At the GGA-PBEsol level, YGaAlN3 [Cm] (+1.5% uniaxial strain along [100]) shows an orientationally averaged effective hole mass (harmonic average) of 1.270 mₑ. At the RPBE level, Ag5Ti2F13 [C2/m, monoclinic] (remark: doubtful) shows an orientationally averaged effective hole mass (harmonic average) of 3.972 mₑ. At the RPBE level, Sr2TiSnO6 [P4/m] (-2.25% biaxial strain in the (110) plane) shows an orientationally averaged effective hole mass (harmonic average) of 1.165 mₑ. According to r²SCAN, Al2BN3 [P3m1, trigonal] (at 6 GPa) has an orientationally averaged effective hole mass (harmonic average) of 0.824 mₑ. According to GGA-PBEsol, Al4P3N [P-43m, cubic] has an orientationally averaged effective hole mass (harmonic average) of 0.397 mₑ, a Hill shear modulus of 54.70 GPa, an E_Hill of 139.7 GPa, an elastic tensor component C11 of 154.4 GPa and an elastic tensor component C12 of 79.03 GPa. According to GGA-PBE, an ultrathin sheet of ordered ZrSe1.5S0.5 has an orientationally averaged effective hole mass (harmonic average) of 0.181 mₑ. According to revTPSS, CsCa4AsO3 [P-6m2, hexagonal] has an orientationally averaged effective hole mass (harmonic average) of 2.021 mₑ. According to WC, HfSiC2 [P3m1, trigonal] (+3% biaxial strain in the (0001) plane, other dimensions held) (remark: doubtful) has an orientationally averaged effective hole mass (harmonic average) of 1.899 mₑ. According to r²SCAN+rVV10, HfSn2SiO8 [Cmm2, orthorhombic] has an orientationally averaged effective hole mass (harmonic average) of 1.656 mₑ. According to PBE+D3(BJ), Ga2AlAs3 [P3m1] (on the lattice of Ga2AlP3) has an orientationally averaged effective hole mass (harmonic average) of 0.194 mₑ. At the vdW-DF-cx level, Cu4In3AlO8 [C2/m] (+0.75% biaxial strain in the (001) plane) (remark: doubtful) shows an orientationally averaged effective hole mass (harmonic average) of 3.986 mₑ. At the PBE+D3(BJ) level, Br2Cl3F3 [Cm] (-2.4% uniaxial strain along [010]) (remark: doubtful) shows an orientationally averaged effective hole mass (harmonic average) of 3.684 mₑ. At the PBE+D3(BJ) level, Pb2CdI6 [P3m1, trigonal] shows an orientationally averaged effective hole mass (harmonic average) of 0.827 mₑ. At the r²SCAN level, C [Fd-3m] shows an orientationally averaged effective hole mass (harmonic average) of 0.318 mₑ. In experiments on it, the hole mass is 1.1 m_e (diamond, 300 K). At the GGA-PBE level, ordered Ge0.5Si0.5O2 [Cmmm, orthorhombic] shows an orientationally averaged effective hole mass (harmonic average) of 1.319 mₑ. At the LDA level, ScGaN2 [Cm] shows an orientationally averaged effective hole mass (harmonic average) of 0.520 mₑ. According to GGA-PBE, SrPbTi2O6 [P4/mmm, tetragonal] (-1% uniaxial strain along [001]) (remark: doubtful) has an orientationally averaged effective hole mass (harmonic average) of 1.680 mₑ. According to GGA-PBE, RbAlSiO4 [P63] (+1.5% uniaxial strain along [11-20]) (remark: doubtful) has an orientationally averaged effective hole mass (harmonic average) of 1.918 mₑ. According to r²SCAN+D3(BJ), ordered Sb2S1.5Se1.5 [Pm, monoclinic] (-0.5% uniaxial strain along [010]) has an orientationally averaged effective hole mass (harmonic average) of 1.135 mₑ. According to PBEsol+D3, GaB5N3P3 [Amm2] has an orientationally averaged effective hole mass (harmonic average) of 0.168 mₑ. According to GGA-PBE, Ga2Al2SnO8 [C2/m, monoclinic] has an orientationally averaged effective hole mass (harmonic average) of 2.933 mₑ. According to PBE+D3(BJ), ordered SnS1.5Se0.5 [Pm, monoclinic] (+3% biaxial strain in the (100) plane, other dimensions held) (remark: doubtful) has an orientationally averaged effective hole mass (harmonic average) of 0.514 mₑ. According to GGA-PBE, an ultrathin sheet of LaYGeI2 (remark: doubtful: the gap is so narrow that the bands may be inverted) has an orientationally averaged effective hole mass (harmonic average) of 0.478 mₑ. At the rev-vdW-DF2 level, GaScO3 [Cm] (+5.4% shear strain between [001] and [010]) (remark: doubtful) shows an orientationally averaged effective hole mass (harmonic average) of 2.014 mₑ.